First-principles data

| compound | symmetry | system | method | remark | result |
|---|---|---|---|---|---|
| (Mg, Ta)-codoped w-GaN with Mg on 33.3% and Ta on 16.7% of cation sites | - | zero stress, one Ga24Mg16Ta8N48 special quasirandom structure (SQS) | DFT (LDA) | not checked against measurements | static permittivity perpendicular to c (at fixed strain) 10.80; static permittivity along c (at fixed strain) 13.21 |
| amorphous SiO2 with 4.1 OH per nm² | - | Hf atom (in C16H41HfN4; bonded to 4 N, and to O of the surface) of reacted Hf(NEt2)4 (turned into C16H41HfN4 (with H from the slab, on O)), coverage 0.34 per nm² | PBEsol ΔSCF on r²SCAN+rVV10 geometries | its lab check passed, but had no case like this; one small patch, and a learned potential made the glass; the surface is metastable, as it has a lower form; its calibration, in a metal, may not carry over; other products may be lower; less sure for a transition metal in a compound | core-level Hf 4f7/2 binding energy (from the vacuum level of the adsorbate-free surface, calibrated to one measured line) 20.30 eV |
| the gas-phase reaction As(OEt)3 + H2O → As(OH)(OEt)2 + EtOH | - | - | transition-state theory on ωB97M(2)//ωB97M-V | not checked against measurements; the barrier from the reactants' complex may be much higher | log10 of the rate per molecule in s⁻¹ under 100 Pa of the co-reactant (200 °C) -10.0; log10 of the rate per molecule in s⁻¹ under 100 Pa of the co-reactant (300 °C) -7.9; log10 of the rate per molecule in s⁻¹ under 100 Pa of the co-reactant (400 °C) -6.5 |
| HfO2 on InGa3Zn2O8 (both amorphous) | - | O atom (bonded to 1 Ga at 1.82 Å and 2 Zn at 1.84 to 1.94 Å; 1.3 Å into the amorphous InGa3Zn2O8 from the interface) in a stack | PBEsol ΔSCF on HSE06 geometries | atoms' shifts narrowly missed their lab check; one small model of the interface | core-level O 1s binding-energy shift (relative to the mean line inside the amorphous InGa3Zn2O8) -0.88 eV; initial-state part of the O 1s shift (relative to the mean line inside the amorphous InGa3Zn2O8) -1.02 eV; final-state (screening) part of the O 1s shift (relative to the mean line inside the amorphous InGa3Zn2O8) 0.14 eV |
| amorphous In-Ga-Zn oxide (In:Ga:Zn = 1:1:2) | - | O atom (of a hydroxyl; neighbours Zn at 1.93 Å (which has 4 O), Zn at 2.05 Å (5 O), Zn at 2.06 Å (4 O); H at 0.984 Å; 0.98 Å from the defect) at interstitial H (charge +1; as a hydroxyl; nearest metals Zn at 2.3 Å, Zn at 2.6 Å, Zn at 2.6 Å, In at 2.7 Å and In at 2.8 Å), 1 eV broadening, energy scale calibrated to ZnO's measured peak | r²SCAN with half a core hole | such values missed their lab check; a learned potential made the glass | onset of the O K-edge absorption (where the cross-section reaches 0.25 Mb) 533.91 eV; centroid of the O K-edge absorption (over 528 to 548 eV) 540.52 eV; peak energy of the O K-edge absorption (1st of 2 peaks) 536.9 eV; peak energy of the O K-edge absorption (2nd of 2 peaks) 540.6 eV |
| one Au atom on free-standing monolayer h-BN with a four-atom hole (one B and its three neighbours) | - | where it lands, in a periodic sheet of 68 atoms | HSE06+rVV10 on r²SCAN+rVV10 geometries | - | highest filled level relative to the vacuum (on the atom's side) -4.17 eV; lowest empty level relative to the vacuum (on the atom's side) -2.43 eV |
| hydroxyl-covered wurtzite-type ZnO(0001) bearing 5.6 bridge-bonded OH groups per square nanometer | - | surface Zn atom (bonded to 4 O; 1.2 Å below the adsorbate-free surface's top heavy atom; one of 2 alike) beside the adsorbed product of the step OH* + aniline → NHPh* + H2O, θ = 0.92 nm⁻² | r²SCAN ΔSCF on r²SCAN+rVV10 geometries | the slab has an unscreened polarization field; the product may have lower forms | final-state (screening) part of the Zn 2p3/2 shift (relative to the substrate's own line) 0.13 eV |
| amorphous mixed oxide of indium, gallium and zinc in the atomic proportions 4:2:3 | - | H atom (neighbours In at 1.93 Å (which has 5 O), In at 2.16 Å (4 O); nearest O at 2.61 and 2.76 Å) at an O vacancy holding two H (charge +2; as one H on metal and a hydroxyl; the missing O was bonded to 4 In; nearest metals In at 2.1 Å, In at 2.3 Å, In at 2.6 Å, In at 2.6 Å and In at 3.3 Å) | HSE06 on r²SCAN geometries | such values missed their lab check, which had only other elements; a learned potential made the glass | quadrupole coupling C_Q of ²H 0.028 MHz; field-gradient asymmetry η 0.41 |
| diamond-cubic Ge | Fd-3m | Ni migration by the interstitial mechanism, path: the lowest for long-range travel, charge 0 | DFT (r2SCAN) | an unconfirmed saddle | migration barrier 0.35 eV |
| Ge-doped m-HfO2 (P21/c), 18.8 cat% Ge | - | zero stress, one Hf26Ge6O64 special quasirandom structure (SQS) | r²SCAN+rVV10 | the monoclinic phase is strongly distorted | monoclinic angle 97.3 degrees; volume per cation site 33.66 Å³ |
| gas-phase reaction of CpNi(η³-C3H5) with BH3 to give CpNiH and BH2CH2CHCH2 | - | - | ωB97X-D3(BJ) | - | transition-state entropy at 298 K and 1 bar (relative to the separated reactants, singlet path, step 1 of 2) -137.6 J/(mol K); zero-point contribution to the transition-state enthalpy (relative to the separated reactants, singlet path, step 1 of 2) 7.6 kJ/mol |
| the aqueous cleavage of the Si-F bond of SiH(SiH3)2-F (a cluster model of silicon after a halogen's etch) by acid hydrolysis with H3O⁺ | - | 3 further explicit waters, etchant at 1 mol/L, associative path | ωB97M-V/SMD//B3LYP-D4 | this method missed its lab check; probably too high, as the hydronium must stay beside the bond | electronic energy of the reactant complex relative to the separated reactants -22.2 kJ/mol; electronic energy of the intermediate relative to the separated reactants (adduct) -2.0 kJ/mol; electronic energy of the second transition state relative to the separated reactants (Si-F breaks and 2 H transfers) 24.5 kJ/mol; electronic energy of the product complex relative to the separated reactants 7.7 kJ/mol |
| Mo(110) slab with a p(2×1) array of O adatoms in threefold-coordinated hollows (½ monolayer) | - | N atom (in C8H24N4Ta; bonded to 2 C and Ta; one of 3 alike) of reacted Ta(NMe2)5 (split into C8H24N4Ta (on Mo and O) and C2H6N (on Mo)), θ = 0.89 nm⁻² | r²SCAN ΔSCF on r²SCAN+rVV10 geometries | its lab check passed, but had no case like this; other products may be lower; the hole is probably overscreened in this small cell | core-level N 1s binding energy (from the Fermi level, calibrated to one measured line) 398.43 eV |
| the gas-phase dissociative electron attachment e⁻ + (CF3)2CO → CF3CO + CF3⁻ | - | parent molecule: hexafluoroacetone | PBE0-D3(BJ)//ωB97X-D3(BJ) | not checked against measurements | thermochemical threshold energy at 0 K 1.84 eV |
| BeO | No. 186 | extrinsic (extra-plane) stacking fault on (0001), with a periodicity of 50 Å | DFT (r2SCAN) | not checked against measurements | theoretical band gap narrowing 0.351 eV; valence band edge relative to the perfect crystal's 0.065 eV; conduction band edge relative to the perfect crystal's -0.285 eV |
| process RuI2(CO)(g) + e⁻ → RuI(CO)(g) + I⁺(g) + 2e⁻ | - | - | B2GP-PLYP-D3(BJ)//ωB97X-D3(BJ) | not checked against measurements; includes a large, rough spin-orbit shift; a ground state's spin is unsure | thermochemical threshold energy at 0 K 12.79 eV |
| a-Al2O3 with a surface OH coverage of 7.2 per nm² | - | reaction O-H* + InMe3 → O-InMe2* + CH4 (InMe3 = trimethylindium), lateral cell area: 1.11 nm² | ωB97M-V//r²SCAN+rVV10 | r2SCAN+rVV10 missed its lab check on barriers; includes a surface proton's move; one patch of a glass that a learned potential made; the slab has a lower form | activation barrier (from the adsorbed state) 0.58 eV |
| amorphous mixed oxide of indium, gallium and zinc in the atomic proportions 3:1:2 | - | O atom (neighbours Zn at 1.93 Å (which has 5 O), Zn at 1.97 Å (4 O), In at 2.13 Å (5 O), In at 2.17 Å (6 O); 2.39 Å from the defect) at interstitial H (charge 0; as H on metal; nearest metals Zn at 1.7 Å, In at 1.9 Å, In at 2.8 Å, Zn at 2.9 Å and Zn at 3.0 Å) | DFT (r2SCAN) | a learned potential made the glass; the structure isn't a minimum in HSE06; this form is never the stable one in HSE06 | isotropic ¹⁷O hyperfine coupling -25.6 MHz; principal ¹⁷O hyperfine value (smallest in size) -4.5 MHz; principal ¹⁷O hyperfine value (middle in size) -4.7 MHz; principal ¹⁷O hyperfine value (largest in size) -67.7 MHz |
| am-InGaZnO4 | - | O atom (bonded to 2 In and 1 Ga; 3.43 Å from the defect) at an O vacancy (charge +2; the missing O was bonded to 3 In and 1 Ga; nearest metals In at 2.2 Å, Ga at 2.2 Å, In at 2.4 Å, In at 2.9 Å and Zn at 3.5 Å) | HSE06 on r²SCAN geometries | such values missed their lab check; a learned potential made the glass | quadrupole coupling C_Q of ¹⁷O 4.41 MHz |
| Au(111) with 0.9 F per nm² on its terrace | - | etch step *AuF2 + *F → AuF3(g) (the Au is an adatom, and takes F from the terrace), 1.16 nm² cell | r²SCAN+rVV10 | not checked against measurements | reaction energy (to the separated products) 3.83 eV; reaction energy (to the adsorbed products, before desorption) 0.76 eV; desorption energy of the gaseous product 3.07 eV |
| one Pd atom on free-standing monolayer 1H-MoS2 with one S vacancy in the upper face, at 2% biaxial tension | - | - | rev-vdW-DF2 on r²SCAN+rVV10 geometries | not checked against measurements | barrier to pass through the sheet from where it lands (from above) 5.02 eV; barrier to pass through the sheet from where it lands (from below) 3.12 eV |
| amorphous mixed oxide of indium, gallium and zinc in the atomic proportions 1:3:6 | - | Ga atom (neighbours O at 1.83, 1.84, 1.87 and 1.90 Å; nearest metal Zn at 2.96 Å; 2.39 Å from the defect) at interstitial H (charge 0; as H on metal; nearest metals Zn at 1.8 Å, Zn at 1.8 Å, Ga at 2.4 Å, Ga at 2.7 Å and Zn at 3.0 Å) | DFT (r2SCAN) | a learned potential made the glass; the structure isn't a minimum in HSE06; this method's Ga and In couplings were 30 to 70% too small in two measured radicals; the isotropic part lacks core polarization; this form is never the stable one in HSE06 | isotropic ⁶⁹Ga hyperfine coupling -35.3 MHz; principal ⁶⁹Ga hyperfine value (smallest in size) -34.8 MHz; principal ⁶⁹Ga hyperfine value (middle in size) -35.5 MHz; principal ⁶⁹Ga hyperfine value (largest in size) -35.7 MHz |
| (10-10) face of AlN whose topmost Al atoms each carry one NH2 and whose topmost N atoms each carry one H | - | band of the umbrella of CH3 bonded to N (3 modes per cell) at the reacting site after the step N-H* + Hf(NEtMe)4 → N-Hf(NEtMe)3* + HNEtMe, lateral cell size 0.9 nm² | rev-vdW-DF2 | not checked against measurements; the product may have lower forms | infrared intensity (per cell, field normal to the surface) 0.1 km/mol |
| ring-C6 adsorbed on Al/Co-terminated CoAl(110) | - | ring-C6: a ring of bare carbon atoms | rev-vdW-DF2 | this method missed its lab check | formation energy (against CH4(g) and H2(g)) 11.51 eV |